Task: estimate the r²SCAN shifted to the HSE06 gap result for cesium potassium silver fluoride (Cs₃KAg₂F₉) (P3̄m1, trigonal).
Answer: refractive index at 589 nm (across c) 1.34 and refractive index at 589 nm (along c) 4.14

Q: What does r²SCAN shifted to the HSE06 gap+SOC give for bismuth zinc titanium oxide (Bi₂ZnTiO₆) (I4mm, tetragonal)?
A: The refractive index at 589 nm (across c) is 2.57 and the refractive index at 589 nm (along c) is 2.37.

Q: What does r²SCAN+rVV10 shifted to the HSE06 gap give for cesium sodium lithium chloride (CsNa₂LiCl₄) (Cmcm, orthorhombic)?
A: The refractive index at 589 nm (along a) is 1.63, the refractive index at 589 nm (along b) is 1.63 and the refractive index at 589 nm (along c) is 1.62.

Q: What does r²SCAN+rVV10 shifted to the HSE06 gap give for CsBiBeS3 (P21/m)?
A: The refractive index at 589 nm (at 13° from a) is 2.39, the refractive index at 589 nm (along b) is 2.68 and the refractive index at 589 nm (at 33° from c) is 2.70.

Task: estimate the r²SCAN+rVV10 shifted to the HSE06 gap result for zinc indium telluride (Zn₅In₂Te₈) (I4̄m2, tetragonal).
Answer: refractive index at 589 nm (across c) 3.25 and refractive index at 589 nm (along c) 3.18

Task: estimate the r²SCAN shifted to the HSE06 gap result for strontium nickel sulfide (SrNi₂S₄) (P2₁/m, monoclinic).
Answer: refractive index at 589 nm (at 4° from c) 3.19, refractive index at 589 nm (along b) 3.41 and refractive index at 589 nm (nearly perpendicular to the bc plane) 4.11

Q: What does r²SCAN+rVV10 shifted to the HSE06 gap give for Tl₂HI₂ (C2/m, monoclinic)?
A: The refractive index at 589 nm (at 9° from c) is 2.52, the refractive index at 589 nm (along b) is 2.65 and the refractive index at 589 nm (nearly perpendicular to the bc plane) is 2.70.

Q: What does r²SCAN shifted to the HSE06 gap give for cesium praseodymium chromium oxide (CsPrCr₂O₈) (P3̄m1, trigonal)?
A: The refractive index at 589 nm (across c) is 1.90 and the refractive index at 589 nm (along c) is 1.93.

Task: estimate the r²SCAN+rVV10 shifted to the HSE06 gap result for RbCeTiS4 (P21/m).
Answer: refractive index at 589 nm (nearly perpendicular to the ab plane) 2.12, refractive index at 589 nm (along b) 2.16 and refractive index at 589 nm (at 3° from a) 2.27

Task: estimate the r²SCAN+rVV10 shifted to the HSE06 gap result for C₁₂H₈CuN₅S₂ (P1̄, triclinic).
Answer: refractive index at 589 nm (at 47° from c) 1.82, refractive index at 589 nm (at 40° from b) 1.98 and refractive index at 589 nm (at 36° from a) 2.07

Q: What does r²SCAN+U shifted to the HSE06 gap give for GaFeTeO₆ (P3̄1c, trigonal)?
A: The refractive index at 589 nm (across c) is 2.15 and the refractive index at 589 nm (along c) is 2.14.

Q: What does r²SCAN shifted to the HSE06 gap+SOC give for GaLiPo₂ (I4̄2d, tetragonal)?
A: The refractive index at 589 nm (across c) is 3.21 and the refractive index at 589 nm (along c) is 3.12.

Task: estimate the r²SCAN+U shifted to the HSE06 gap result for Ca2InMoO6 (P21/c).
Answer: refractive index at 589 nm (at 55° from a) 2.23, refractive index at 589 nm (along b) 2.35 and refractive index at 589 nm (at 21° from c) 2.39

Task: estimate the r²SCAN+rVV10 shifted to the HSE06 gap result for Bi₂AgSbS₅ (Cmc2₁, orthorhombic).
Answer: refractive index at 589 nm (along a) 4.66, refractive index at 589 nm (along b) 4.08 and refractive index at 589 nm (along c) 3.82

Q: What does r²SCAN shifted to the HSE06 gap give for ZnP₄O₁₁ (P1̄, triclinic)?
A: The refractive index at 589 nm (at 33° from b) is 1.59, the refractive index at 589 nm (at 24° from c) is 1.60 and the refractive index at 589 nm (at 59° from a) is 1.61.

Q: What does r²SCAN+U shifted to the HSE06 gap give for clinopyroxene MnCaGe₂O₆?
A: The refractive index at 589 nm (at 21° from c) is 1.82, the refractive index at 589 nm (along b) is 1.85 and the refractive index at 589 nm (at 35° from a) is 1.88.

Q: What does r²SCAN+rVV10 shifted to the HSE06 gap give for potassium tin telluride (K₃SnTe₃) (P2₁/c, monoclinic)?
A: The refractive index at 589 nm (along b) is 2.70, the refractive index at 589 nm (at 12° from c) is 2.72 and the refractive index at 589 nm (at 39° from a) is 3.56.

Task: estimate the r²SCAN shifted to the HSE06 gap result for LiRbN₂H₄S₂O₆ (P1̄, triclinic).
Answer: refractive index at 589 nm (at 47° from a) 1.54, refractive index at 589 nm (at 15° from c) 1.56 and refractive index at 589 nm (at 44° from a) 1.56

Q: What does r²SCAN shifted to the HSE06 gap+SOC give for bismuth magnesium hafnium oxide (Bi₂MgHfO₆) (P2₁/c, monoclinic)?
A: The refractive index at 589 nm (along b) is 2.48, the refractive index at 589 nm (nearly perpendicular to the ab plane) is 2.52 and the refractive index at 589 nm (at 3° from a) is 2.56.

Q: What does r²SCAN+rVV10 shifted to the HSE06 gap give for indium phosphide (InP₅) (Pmc2₁, orthorhombic)?
A: The refractive index at 589 nm (along a) is 4.91, the refractive index at 589 nm (along b) is 4.73 and the refractive index at 589 nm (along c) is 4.38.

Q: What does r²SCAN+rVV10 shifted to the HSE06 gap give for cesium silver hafnium sulfide (Cs₂Ag₂HfS₄) (C222, orthorhombic)?
A: The refractive index at 589 nm (along a) is 2.28, the refractive index at 589 nm (along b) is 2.21 and the refractive index at 589 nm (along c) is 2.28.

Task: estimate the r²SCAN shifted to the HSE06 gap result for orthorhombic Ti₃Bi₄O₁₂ (Aea2, orthorhombic).
Answer: refractive index at 589 nm (along a) 2.51, refractive index at 589 nm (along b) 2.45 and refractive index at 589 nm (along c) 2.44
As measured, Ti3Bi4O12 (phase not stated) has a refractive index of 2.59 (single crystal).

Task: estimate the r²SCAN shifted to the HSE06 gap result for LiNaGe₄O₉ (Pca2₁, orthorhombic).
Answer: refractive index at 589 nm (along a) 1.74, refractive index at 589 nm (along b) 1.75 and refractive index at 589 nm (along c) 1.75

Q: What does r²SCAN+U shifted to the HSE06 gap give for CaAgFeF6 (P42nm)?
A: The refractive index at 589 nm (across c) is 1.58 and the refractive index at 589 nm (along c) is 1.59.

Task: estimate the r²SCAN shifted to the HSE06 gap result for calcium tantalum nitride (Ca₅TaN₅) (Pbcm, orthorhombic).
Answer: refractive index at 589 nm (along a) 2.42, refractive index at 589 nm (along b) 2.49 and refractive index at 589 nm (along c) 2.45

Task: estimate the r²SCAN+rVV10 shifted to the HSE06 gap result for calcium antimonide (Ca₃Sb₂) (P3̄m1, trigonal).
Answer: refractive index at 589 nm (across c) 3.63 and refractive index at 589 nm (along c) 3.73

Task: estimate the r²SCAN+U shifted to the HSE06 gap result for Ca3CoO6 (C2).
Answer: refractive index at 589 nm (nearly perpendicular to the ab plane) 2.75, refractive index at 589 nm (along b) 4.00 and refractive index at 589 nm (at 3° from a) 4.28

Q: What does r²SCAN shifted to the HSE06 gap give for margarosanite (PbCa₂Si₃O₉)?
A: The refractive index at 589 nm (at 55° from c) is 1.78, the refractive index at 589 nm (at 36° from c) is 1.78 and the refractive index at 589 nm (at 45° from a) is 1.80.

Q: What does r²SCAN+rVV10 shifted to the HSE06 gap give for thallium terbium selenide (TlTbSe₂) (R3̄m, rhombohedral)?
A: The refractive index at 589 nm (across c) is 2.99 and the refractive index at 589 nm (along c) is 3.11.

Task: estimate the r²SCAN shifted to the HSE06 gap result for lithium neptunium sulfide (Li₃NpS₃) (R3̄, rhombohedral).
Answer: refractive index at 589 nm (across c) 2.39 and refractive index at 589 nm (along c) 2.24

Task: estimate the r²SCAN+rVV10 shifted to the HSE06 gap result for strontium calcium magnesium chloride (SrCaMg₂Cl₈) (P2/m, monoclinic).
Answer: refractive index at 589 nm (at 40° from c) 1.70, refractive index at 589 nm (at 41° from a) 1.71 and refractive index at 589 nm (along b) 1.72

Q: What does r²SCAN+rVV10 shifted to the HSE06 gap give for C₁₀H₆O₄ (P2₁/c, monoclinic)?
A: The refractive index at 589 nm (at 52° from c) is 1.64, the refractive index at 589 nm (along b) is 2.00 and the refractive index at 589 nm (at 34° from a) is 3.04.